Computed values

formula	symmetry	system	theory	remark	specific surface energy [J/m^2]
AlSb	Cm	(010) surface, 4.8 Å film	HSE06	doubtful: it includes the strain energy of another functional's geometry	0.43
KCd2Zn2As3(11-20) surface	#166	8.4 Å thick film	PET-MAD-S 1.6 (machine-learned potential)	-	0.49
Co3Zn2Ge2	R-3m	(0001) surface, 19.3 Å film	r²SCAN	-	1.45
ScZr2Ni2	P4/mbm	(100) surface, 14.5 Å film	MACE-MPA-0 (machine-learned potential)	-	1.51
TiSiGe(001) surface	#13	8.4 Å thick film	LDA	doubtful: it includes the strain energy of another functional's geometry	2.04
TaNb3O8(001) surface	#71	7.0 Å thick film	PBEsol	-	1.07
Ta5Ru6Pt(001) surface	#71	12.7 Å thick film	HSE12s	doubtful: it includes the strain energy of another functional's geometry	3.11
PdCuAl2(110) surface	#225	12.7 Å thick film	r2SCAN+SOC	doubtful: it includes the strain energy of another functional's geometry	1.23
EuZn2Sn2(100) surface	#129	6.8 Å thick film	r²SCAN	-	0.67
BaIrNiZn	R3m	(11-20) surface, 4.3 Å film	PBEsol	-	1.22
AgCu2(110) surface	#139	5.7 Å thick film	r²SCAN	-	1.32
BaIr2In5(100) surface	#71	10.9 Å thick film	PET-MAD-S 1.6 (machine-learned potential)	-	0.96